* rhombohedral ORbTl in R3m: LDA effective mass of electrons 0.24 m0